Computed values

Crystal & Symmetry & System & Method & Result \\
\hline
alpha-aluminium oxide & R$\bar{3}$c & N on the O site next to Zn on the Al site, -1 charge state, S = 1/2, symmetry close to C1 & PBEsol on HSE06 geometries & N↑ − N↓ summed over all Al atoms 0.01 electrons; N↑ − N↓ summed over all N atoms 0.70 electrons; N↑ − N↓ summed over all O atoms 0.22 electrons; N↑ − N↓ summed over all Zn atoms 0.07 electrons \\
aluminium nitride (AlN) & - & C on the N site next to Zr on the Al site, q = -1, S = 1/2, approximate Cs symmetry & r2SCAN on HSE06 geometries & N↑ − N↓ summed over all Al atoms 0.27 electrons; N↑ − N↓ summed over all C atoms 0.02 electrons; N↑ − N↓ summed over all N atoms 0.25 electrons; N↑ − N↓ summed over all Zr atoms 0.45 electrons \\